First-principles data

- MoNbSe2Te2, atomically thin sheet: GGA-PBE electronic density of states near the Fermi level (within about 0.2 eV) 0.495 states/eV per atom
- tetragonal ordered GeSe0.5Te0.5 [P4/mmm, tetragonal], under 0.5 GPa pressure: LDA average volume per atom 23.1 Å^3/atom
- Ru2RhPt [P3m1], -3.6% uniaxial strain along [1-100]: GGA-PBEsol elastic strain energy 26.25 meV atom⁻¹, stress along the uniaxial loading direction (positive for tension) -17.36 GPa
- tetragonal Co2WTi [P4/mmm, tetragonal]: PET-OMat-S (machine-learned potential) elastic tensor component C44 78.57 GPa, isotropic Poisson ratio (VRH) 0.379, longitudinal wave velocity of the polycrystalline aggregate 5.086 km/s, speed of sound (shear waves, polycrystal) 2.248 km/s, Debye characteristic temperature from elastic data 320.7 K
- cubic thallium(I) chloride [Fm-3m, cubic]: r2SCAN+SOC incompressibility 22 GPa [measured: TlCl (cubic, Pm-3m): bulk modulus 23.6 GPa (single crystal, 293 K, from single-crystal elastic constants)]
- C11b Ni2Ta: GGA-PBEsol electronic density of states near the Fermi level (within about 0.2 eV) 0.441 states/eV per atom, average band velocity magnitude at E_F 4.172 10⁵ m/s
- mercury(II) chloride, atomically thin sheet: LDA electron affinity (EA) 5.27 eV
- Pb2HfTiO6 [R3m]: rev-vdW-DF2 electron effective mass m* 1.21 mₑ
- PbSe, sheet, +2% biaxial strain in its plane: GGA-PBEsol electron affinity (EA) 3.41 eV
- trigonal Mg4As2O9 [P-3, trigonal], P-3 ordering, 67% unlike pairs: HSE06+D3(BJ)-ATM calculated band gap E_g 2.94 eV
- CdCuO2 [P3m1], +0.8% uniaxial strain along [0001]: RPBE+D3 electronic density of states near the Fermi level (within about 0.2 eV) 0.607 states/eV per atom, spin polarization ratio near the Fermi energy -35.33 %, largest on-site spin moment 0.493 Bohr magnetons
- Zr6CO [P312]: r²SCAN electronic density of states near the Fermi level (within about 0.2 eV) 0.539 states/eV per atom
- tetragonal In4P2AsSb [P-4m2, tetragonal], biaxially strained by +1.5% in the (001) plane: r²SCAN average volume per atom 29.0 Å^3/atom
- monoclinic Bi2Sb [C2/m, monoclinic], +2% strain applied along the [001] axis: rev-vdW-DF2 calculated band gap E_g 0.00 eV
- Bi4O3Te3 [C2]: PBE+D3(BJ) (remark: without LO-TO splitting) highest-frequency Γ mode without LO–TO splitting 409 cm-1
- Fe3Co3Zn2C2 [P4mm]: SevenNet-l3i5 (machine-learned potential) softest optical mode frequency at q = 0 (negative if unstable) 47.07 cm-1
- monoclinic Fe2LuO4 [C2/m, monoclinic], biaxially strained by +1% in the (001) plane: PW91 largest on-site spin moment 3.642 Bohr magnetons
- rhombohedral ordered AlP0.75As0.25 [R3m, rhombohedral]: MACE-MPA-0 (machine-learned potential) softest optical mode frequency at q = 0 (negative if unstable) 73.46 cm-1
- SnSSe, atomically thin sheet, lattice fixed to that of WSSe: r²SCAN (remark: doubtful) vacuum work function 5.53 eV
- orthorhombic barium nickel fluoride [Cmc2_1, orthorhombic]: vdW-DF (remark: doubtful) electron effective mass m* 1.82 mₑ
- orthorhombic Al3YLa2O9 [Cmmm, orthorhombic], biaxially strained by +0.8% in the (001) plane: GGA-PBEsol a 5.335 angstrom, unit-cell parameter b 15.99 angstrom, c lattice constant 3.719 angstrom, density 6.194 g/cm3, average distance from each atom to its closest neighbor 2.024 angstrom, minimum distance from Al to its nearest neighbors 1.859 angstrom
- tetragonal Ti2ZrHfO8 [P422, tetragonal]: GGA-PBEsol (remark: doubtful) m_h* (harmonic average over directions) 2.589 mₑ
- hexagonal AlTa3C2 [P6_3/mmc, hexagonal], uniaxial [0001] strain of +3%, laterally clamped: LAK calculated band gap E_g 0.00 eV
- monoclinic Ge2V3O8 [P2_1/c, monoclinic]: PBE+U average volume per atom 12.1 Å^3/atom
- monoclinic CSnO4 [C2, monoclinic]: HSE calculated band gap E_g 2.77 eV
- tetragonal ordered Sn0.5Si0.5O2 [I-4, tetragonal]: GGA-PBE softest optical mode frequency at q = 0 (negative if unstable) 116.5 cm-1, average high-frequency dielectric constant 2.613, static refractive index n(0) averaged over directions 1.616, n_e − n_o 0.022
- cubic BTO, shear strain of +3.6% between the [110] and [001] directions: GGA-PBE elastic strain energy 6.218 meV atom⁻¹, σ_shear 4.248 GPa
- monoclinic ordered Ta0.5Nb0.5N [Pm, monoclinic], biaxially strained by -1% in the (001) plane: PET-OMAD-S (machine-learned potential) average volume per atom 10.5 Å^3/atom
- AgPd2AuSn2 [P3m1]: GGA-PBEsol E_f -0.27 eV/atom
- MgV6As3P [P-6m2]: GGA-PBE largest on-site spin moment 0.000 Bohr magnetons
- tetragonal ordered Sc0.5In0.5N [P4/mmm, tetragonal]: GGA-PBEsol a 3.220 angstrom, c lattice constant 4.607 angstrom, density 6.529 g/cm3, average distance from each atom to its closest neighbor 2.277 angstrom
- tetragonal ordered Li0.5Na0.5Br [P4/mmm, tetragonal]: GGA-PBE E_f -1.41 eV/atom